Compound  System  Method  Remark  low-temperature edge of the ALD window for temperatures scanned from 50 to 400 °C [°C]
thermal ALD of Rh on Rh(100) from Rh(acac)(CO)2, then O2  doses: 10 Pa for 2 s then 100 Pa for 10 s, with 5 s purges, acac: acetylacetonate  a mean-field microkinetic model on optB88-vdW//rev-vdW-DF2 (worse than guessing on published processes)  this model missed its lab check; the model has no sink for the precursor's carbon, so any that stays limits growth; saturation is unsure, as dense layers rebuild the surface  175